1. F-covered amorphous HfO2 (6.7 F atoms/nm²), reaction HfCl2* + F* + SiCl4(g) → HfCl3* + SiFCl3(g) at a top Hf atom (originally bonded to 5 F and 1 O), surface unit cell of 1.19 nm²: HSE06-D3(BJ)//r²SCAN+rVV10 (remark: not checked against measurements; a state may be metastable; one patch of a glass that a learned potential made; the surface is metastable, as it has a lower form) reaction energy of the ligand's uptake -0.32 eV
2. beta-ZrF4 (100), reaction ZrBr* + F* + SiBr4(g) → ZrBr2* + SiFBr3(g) at a top Zr atom (originally bonded to 6 F), surface unit cell of 1.54 nm²: HSE06-D3(BJ)//r²SCAN+rVV10 (remark: not checked against measurements; a state may be metastable) reaction energy of the ligand's uptake -0.18 eV
3. α-AlF3(11-20), reaction Al* + F* + HCl(g) → AlCl* + HF(g) at a top Al atom (originally bonded to 5 F), 1.39 nm² cell: r²SCAN+rVV10 (remark: not checked against measurements) reaction energy of the ligand's uptake 0.27 eV
4. fluorinated α-Al2O3(0001) with 10.2×10¹⁴ F/cm², reaction Al* + F* + H(Me2amd)(g) → Al(Me2amd)* + HF(g) (Me2amd = N,N'-dimethylacetamidinate) at a top Al atom (originally bonded to 3 F and 3 O), for a reconstructed variant of the surface, lateral cell area 1.37 nm²: HSE06-D3(BJ)//r²SCAN+rVV10 (remark: not checked against measurements; the starting site has a lower form; the surface has many rebuilt forms, and lower ones may exist) reaction energy of the ligand's uptake -1.31 eV